We ran r2SCAN+rVV10 on non-crystalline gallium-germanium-selenium (30 at.% Ga, 10 at.% Ge and 60 at.% Se) (remark: a learned potential made the glass) and found that its density is 4.725 g/cm³, its Young's modulus is 33.1 GPa, its mean coordination is 3.09, its mean bond length is 2.441 Å and its formation energy is -0.502 eV/atom.

When non-crystalline In₀.₄₉Sn₀.₃₉Si₀.₁₂O₁.₇₅ is calculated with r2SCAN+rVV10 (remark: a learned potential made the glass), the density is 6.240 g/cm³, the Young's modulus is 112 GPa, the mean coordination of the cations is 5.53, the mean bond length is 2.071 Å and the formation energy is -1.92 eV/atom.

When amorphous Co81B14W5 is calculated with r2SCAN (remark: a learned potential made the glass), the density is 9.367 g/cm³, the mean coordination is 12.3, the mean bond length is 2.446 Å and the formation energy is 0.0876 eV/atom.

When non-crystalline silicon magnesium yttrium titanium oxynitride (Si₀.₅₆Mg₀.₂Y₀.₁₆Ti₀.₀₈O₁.₃₁₆N₀.₂₆₉) is calculated with r2SCAN (remark: a learned potential made the glass), the formation energy is -2.738 eV/atom.

When non-crystalline Te₀.₄₁Ge₀.₂₉Sb₀.₂₃Se₀.₀₇ is calculated with r2SCAN+rVV10 (remark: a learned potential made the glass), the density is 5.608 g/cm³, the Young's modulus is 25.1 GPa, the mean coordination is 2.92, the mean bond length is 2.750 Å and the formation energy is 0.0289 eV/atom.

When non-crystalline In₀.₄₂Zn₀.₂₅Sn₀.₂Zr₀.₁₃O₁.₅₄ is calculated with r2SCAN+rVV10 (remark: a learned potential made the glass), the density is 6.309 g/cm³, the Young's modulus is 112 GPa, the mean coordination of the cations is 5.48, the mean bond length is 2.102 Å and the formation energy is -2.01 eV/atom.

We ran r2SCAN+rVV10 on amorphous Zr66Sr18Al16 oxide (remark: a learned potential made the glass) and found that its density is 4.931 g/cm³, its Young's modulus is 118 GPa, its mean coordination of the cations is 6.10, its mean bond length is 2.181 Å and its formation energy is -3.55 eV/atom.

We ran r2SCAN on a-Zr₀.₆₂Ta₀.₂₇Al₀.₁₁ (remark: a learned potential made the glass) and found that its density is 8.510 g/cm³, its mean coordination is 12.3, its mean bond length is 3.104 Å and its formation energy is 0.0561 eV/atom.

We ran r2SCAN on amorphous Ge17S53Se30 (remark: a learned potential made the glass) and found that its static dielectric constant is 6.32.

We ran r2SCAN on amorphous Si62B23Zr15 oxide (remark: a learned potential made the glass) and found that its static dielectric constant is 5.39.

We ran r2SCAN+rVV10 on non-crystalline indium tin oxide (Sn/(In+Sn) = 0.46) (remark: a learned potential made the glass) and found that its density is 6.731 g/cm³, its Young's modulus is 115 GPa, its mean coordination of the cations is 5.79, its mean bond length is 2.119 Å and its formation energy is -1.77 eV/atom.

We ran r2SCAN on amorphous Al75Sr25 oxide (remark: a learned potential made the glass) and found that its static dielectric constant is 9.45.

When non-crystalline In₀.₄₂Sn₀.₂₇Ge₀.₁₈Zr₀.₁₃O₁.₇₉ is calculated with r2SCAN (remark: a learned potential made the glass), the static dielectric constant is 15.9.

When amorphous La60Si40 oxynitride with 47% N is calculated with r2SCAN (remark: a learned potential made the glass), the static dielectric constant is 20.3.

When non-crystalline Se₀.₄₄Ge₀.₂₅Sb₀.₁₇Te₀.₁₄ is calculated with r2SCAN with HSE06's shift (remark: a learned potential made the glass; this method failed a lab check: Tauc gap, between like materials), the computed Tauc gap is 1.09 eV.

We ran r2SCAN on non-crystalline Ti₀.₄₉Hf₀.₂₈Ta₀.₂₃O₂.₁₂ (remark: a learned potential made the glass) and found that its static dielectric constant is 22.7.

When amorphous Sn56Ga19Zn16In9 oxide is calculated with r2SCAN (remark: a learned potential made the glass), the static dielectric constant is 15.1.

We ran r2SCAN with HSE06's shift on non-crystalline hafnium silicon aluminum oxynitride (Hf₀.₈₆Si₀.₀₈Al₀.₀₆O₁.₃₈₄N₀.₃₉) (remark: a learned potential made the glass) and found that its computed Tauc gap is 3.98 eV and its refractive index at 633 nm is 2.201.

We ran r2SCAN on non-crystalline Ta₀.₈₂Zn₀.₁₈Ox (remark: a learned potential made the glass) and found that its static dielectric constant is 18.0.

We ran r2SCAN with HSE06's shift on amorphous Zr84La16 oxynitride with 22% N (remark: a learned potential made the glass) and found that its computed Tauc gap is 3.61 eV and its refractive index at 633 nm is 2.339.

We ran r2SCAN on amorphous Si80B15Ge5 oxide (remark: a learned potential made the glass) and found that its static dielectric constant is 3.80.

We ran r2SCAN with HSE06's shift on non-crystalline silicon aluminum yttrium oxynitride (Si₀.₆Al₀.₃₅Y₀.₀₅O₀.₇₉N₀.₆₇₃) (remark: a learned potential made the glass) and found that its computed Tauc gap is 5.16 eV and its refractive index at 633 nm is 1.817.

When non-crystalline silicon calcium oxynitride (Si₀.₆₉Ca₀.₃₁O₀.₆₄₄N₀.₆₉₇) is calculated with r2SCAN with HSE06's shift (remark: a learned potential made the glass), the computed Tauc gap is 4.84 eV and the refractive index at 633 nm is 1.822.

When amorphous Co71B29 is calculated with r2SCAN (remark: a learned potential made the glass), the density is 8.129 g/cm³, the mean coordination is 11.9, the mean bond length is 2.353 Å and the formation energy is -0.00385 eV/atom.

When amorphous Al37Si37Mg26 oxide is calculated with r2SCAN+rVV10 (remark: a learned potential made the glass), the density is 2.832 g/cm³, the Young's modulus is 105 GPa, the mean coordination of the cations is 4.40, the mean bond length is 1.816 Å and the formation energy is -3.07 eV/atom.

When non-crystalline Nb₀.₅₄Ta₀.₃₇Hf₀.₀₉O₂.₄₆ is calculated with r2SCAN+rVV10 (remark: a learned potential made the glass), the density is 5.761 g/cm³, the Young's modulus is 79.5 GPa, the mean coordination of the cations is 5.69, the mean bond length is 1.977 Å and the formation energy is -2.97 eV/atom.

When amorphous Si70Al30 oxide is calculated with r2SCAN (remark: a learned potential made the glass), the static dielectric constant is 4.77.

We ran r2SCAN on non-crystalline Sb₀.₄₄Se₀.₃₉Te₀.₁₇ (remark: a learned potential made the glass) and found that its static dielectric constant is 39.8.

When non-crystalline Te₀.₄As₀.₃₆Se₀.₂₄ is calculated with r2SCAN with HSE06's shift (remark: a learned potential made the glass; this method failed a lab check: Tauc gap, between like materials), the computed Tauc gap is 0.868 eV.

We ran r2SCAN with HSE06's shift on non-crystalline Se₀.₈₅Si₀.₁₅ (remark: a learned potential made the glass; this method failed a lab check: Tauc gap, between like materials) and found that its computed Tauc gap is 1.68 eV.

We ran r2SCAN on non-crystalline Si₀.₆₂Al₀.₂₂Ca₀.₁₆O₁.₇₃ (remark: a learned potential made the glass) and found that its static dielectric constant is 6.21.

We ran r2SCAN with HSE06's shift on amorphous Pb37Te63 oxide (remark: a learned potential made the glass) and found that its computed Tauc gap is 3.49 eV and its refractive index at 633 nm is 2.213.